Simulation summary

compound & symmetry & case & theory & remark & m$_{e}$* [m_e] \\
\hline
Rb$_{4}$KNaSb$_{2}$ & P-6m2 & - & HLE17 & - & 0.20 \\
Al2H2FBr3 & P3m1 & - & r2SCAN+D3(BJ) & - & 0.70 \\
Sr$_{3}$TaN$_{3}$ & Cmcm & - & DFT-PBEsol & - & 0.73 \\
magnesium metasilicate post-perovskite & - & uniaxial strain ∥ [100]: +2.4%, transverse dimensions constant & AK13 & - & 0.44 \\
KB$_{3}$S$_{5}$ & P1 & - & DFT-HSE06 & - & 1.08 \\
MoW3S8 & Imm2 & -1.5% uniaxial strain along [100], other dimensions held & rev-vdW-DF2 & doubtful & 0.53 \\
ordered GaTe$_{0.25}$Se$_{0.75}$ & P6$_{3}$mc & uniaxial strain ∥ [1-100]: +1.5%, transverse dimensions constant & r2SCAN+D4 & - & 0.12 \\
RbCl2 & I4/mmm & +3% biaxial strain in the (110) plane, other dimensions held & DFT-HSE06 & - & 1.51 \\
La2PbI2 & R-3m & +0.5% biaxial strain in the (001) plane & r2SCAN+D3(BJ) & doubtful & 0.43 \\
Sb$_{2}$S$_{2}$Se & R-3m & - & r2SCAN+D4 & - & 0.20 \\
Sc5GaN6 & C2/m & +3% biaxial strain in the (001) plane, other dimensions held & DFT-HSE06 & doubtful & 0.33 \\
Rb$_{3}$NbTe$_{4}$ & I-43m & - & BEEF-vdW & - & 0.86 \\
lanthanum sesquitelluride & Fddd & - & DFT-r2SCAN & - & 0.43 \\
C$_{6}$Al$_{2}$Cl$_{10}$N$_{2}$S$_{4}$ & P-1 & at 6 GPa & r2SCAN+D3(BJ) & doubtful: the cell isn't fully relaxed & 1.46 \\
Cs2Ba2AsSb & P4mm & - & PBEsol+D3(BJ)+U+SOC & - & 0.26 \\
Zn$_{6}$Hg$_{2}$S$_{6}$TeSe & Imm2 & (001) in-plane biaxial strain of -1.6% & DFT-r2SCAN & - & 0.14 \\